Calculated properties

Within r2SCAN+rVV10, the reaction Mo(CO)6 → MoC6O6* (in which the surface's O-H bond parts) on hydroxylated m-HfO2(-111) (2.3 terminal OH/nm², 2.3 bridging OH/nm²) (1.31 nm² cell) is found to have a d_TS(C–O) of the bond formed in the reaction of 2.00 Å, a d_TS(O–H) of the bond cleaved in the reaction of 1.47 Å and a lower limit of the transition-state imaginary frequency of 191 1/cm.